{"compound": "TlCuHfSe3", "space_group": "Cmcm", "system": "neutral Hf interstitial, 36-atom cell, from the pure elements", "method": "optB88-vdW", "remark": "doubtful: it includes the strain energy of another functional's geometry", "formation energy E_f [eV]": 2.1}
{"compound": "MoPt2SiGe2", "space_group": "Pmc21, #26", "system": "neutral C interstitial defect, 24-atom supercell", "method": "r²SCAN+rVV10", "electronic DOS in a window of about ±0.4 eV centered on the Fermi energy [states/eV per atom]": 0.266}
{"compound": "SrCa2Al", "space_group": "P4/mmm", "system": "(110) surface, 5.3 Å film", "method": "HSE", "remark": "doubtful: it includes the strain energy of another functional's geometry", "surface energy γ [J/m²]": 0.5}
{"compound": "Ga5Al3Se4S4", "space_group": "P3m1, #156", "system": "neutral Al antisite on the Ga site (site 2 of 5), 48-atom supercell", "method": "GW (G₀W₀@r²SCAN)", "calculated largest Eg near the Fermi energy [eV]": 1.782, "calculated gap between the highest occupied and lowest unoccupied levels [eV]": 1.782}
{"compound": "InGaAlAs3", "space_group": "P3m1, #156", "system": "Sn-for-As substitution (next to 1 Al and 3 Ga), 1 out of 12", "method": "SOGGA", "energy of substitution [eV]": 1.4}
{"compound": "Cu2Sb3(10-11) surface", "space_group": "R-3c, #167", "system": "11.2 Å thick layer", "method": "OFR2", "remark": "doubtful: it includes the strain energy of another functional's geometry", "surface energy γ [J/m²]": 0.6}
{"compound": "V5Au(100) surface", "space_group": "Cmmm, #65", "system": "8.7 Å thick layer", "method": "GGA-PBEsol", "WF [eV]": 4.9}
{"compound": "La3Rh9P2", "space_group": "P-3m1", "system": "neutral P vacancy, 28-atom cell, from the pure elements", "method": "r²SCAN", "formation energy E_f [eV]": 3.9}
{"compound": "LaAuS2", "space_group": "Pbcm, #57", "system": "As-for-S substitution (5-fold site), 1 out of 16", "method": "r²SCAN", "total spin magnetic moment of the cell [μ_B]": 1, "largest local magnetic moment (spin contribution) [μ_B]": 0.263}
{"compound": "TiTa2Ge6(001) surface", "space_group": "C222, #21", "system": "13.5 Å thick layer", "method": "GGA-PBEsol", "surface energy γ [J/m²]": 2.1}
{"compound": "TiSn2Pt2Se10", "space_group": "P3m1, #156", "system": "neutral Sn vacancy (site 1 of 2), 45-atom supercell", "method": "r²SCAN+rVV10", "average outward displacement of the defect's nearest neighbors [Å]": -0.274, "maximum host-atom displacement Δr_max [Å]": 2.037}
{"compound": "Ca3SeC3", "space_group": "P-6m2, #187", "method": "r²SCAN", "volume [A^3/atom]": 19}
{"compound": "Hf3S2SeTe3", "system": "sheet", "method": "LDA", "remark": "doubtful", "valence band maximum below the vacuum level [eV]": 5.0}
{"compound": "Ni3Si4(001) surface", "space_group": "C2/m, #12", "system": "9.0 Å thick layer", "method": "HSE", "electronic DOS in a window of about ±0.2 eV centered on the Fermi energy [states/eV per atom]": 0.181}
{"compound": "BaPdP(11-20) surface", "space_group": "P63/mmc, #194", "system": "10.4 Å thick layer", "method": "r²SCAN", "WF [eV]": 3.1}
{"compound": "MgB", "space_group": "R-3m", "system": "neutral B interstitial, 52-atom cell", "method": "r²SCAN", "maximum host-atom displacement Δr_max [Å]": 0.042}
{"compound": "Y2ScN3", "space_group": "Immm", "system": "(010) surface, 9.5 Å film", "method": "HSE", "electron affinity [eV]": 2.5}
{"compound": "TiRu3Al2", "system": "(010) film, ~13 Å slab cut parallel to the {110} planes of the cubic parent structure", "method": "HSE", "WF [eV]": 4.8}
{"compound": "TiSnTaSe6", "space_group": "P3m1", "system": "In substituting for Sn, 1 in 4", "method": "PET-OMat-S (machine-learned potential)", "remark": "doubtful: it includes the strain energy of another functional's geometry", "energy of substitution [eV]": 0.1}
{"compound": "Sc7RuN8", "space_group": "P4/mmm, #123", "system": "pair in the far arrangement", "method": "WC", "remark": "doubtful: the smearing may have much effect on the result", "spin polarization near the Fermi level [%]": -7.62, "total spin magnetic moment of the cell [μ_B]": 0.744, "largest local magnetic moment (spin contribution) [μ_B]": 0.269}
{"compound": "PtAg3", "system": "(11-20) film, ~8 Å thick ({110} of the parent cubic lattice), outermost Ag replaced by Cu", "method": "r²SCAN", "remark": "doubtful", "electronic DOS in a window of about ±0.2 eV centered on the Fermi energy [states/eV per atom]": 0.367}
{"compound": "Co3Pt2Cu3", "space_group": "Pmmm, #47", "system": "Li-for-Cu substitution (next to 6 Co, 2 Cu and 4 Pt), 1 out of 12", "method": "r²SCAN", "lattice parameter along the a axis [Å]": 3.767, "b [Å]": 3.762, "c-axis lattice parameter [Å]": 7.096, "mean distance between the dopant and its 12 nearest neighbours [Å]": 2.615, "relative variation of the volume per atom [%]": -0.054}
{"compound": "Ca3PClI2", "space_group": "P4/mmm, #123", "method": "WC", "C44 [GPa]": 14.63, "Voigt-Reuss-Hill Poisson ratio ν_VRH": 0.242, "polycrystalline longitudinal elastic wave velocity vl [km/s]": 4.417, "vt (polycrystal) [km/s]": 2.577, "Debye characteristic temperature from elastic data [K]": 272.8}
{"compound": "MgCu2Se2", "space_group": "R-3m", "system": "(11-20) surface, 11.7 Å film", "method": "rev-vdW-DF2", "valence band maximum below the vacuum level [eV]": 5.1}
{"compound": "Co2PdPtNi5", "space_group": "Cm, #8", "method": "GGA-PBEsol", "volume [A^3/atom]": 11}
{"compound": "La8As3PSe4", "space_group": "R-3m, #166", "system": "neutral H interstitial defect, 32-atom supercell", "method": "GGA-PBEsol", "electronic DOS in a window of about ±0.4 eV centered on the Fermi energy [states/eV per atom]": 0.392}
{"compound": "K2HSBr(010) surface", "space_group": "P21/m, #11", "system": "14.4 Å thick layer", "method": "mBEEF", "electron affinity [eV]": 1.5}
{"compound": "open-framework elemental silicon (Si24)", "system": "substitutional Be dopant (site 2 of 3), Be doping level: 4.17%", "method": "HSE", "calculated gap between the highest occupied and lowest unoccupied levels [eV]": 0.000}
{"compound": "orthorhombic copper metagermanate", "method": "LDA+U", "remark": "not the ground state", "largest local magnetic moment (spin contribution) [μ_B]": 0.705}
{"compound": "Ba2IrZnO6", "space_group": "Fm-3m", "system": "Cl substituting for O, 1 in 18", "method": "HSE", "remark": "not the ground state; doubtful: the run may have ended in a false, metastable or unconverged electronic or spin state", "calculated largest Eg near the Fermi energy [eV]": 0.772, "calculated gap between the highest occupied and lowest unoccupied levels [eV]": 0.000}
{"compound": "TaSn3S2Se6", "space_group": "P3m1, #156", "system": "neutral Ta vacancy, 48-atom supercell, referenced to the pure elements", "method": "r²SCAN+D3(BJ)", "formation energy E_f [eV]": 2.8}
{"compound": "Ag4SiO4 (silver orthosilicate)", "space_group": "P42/n, #86", "system": "(001) surface plane, 7.0 Å thick layer", "method": "GGA-PBEsol", "electron affinity [eV]": 5.9}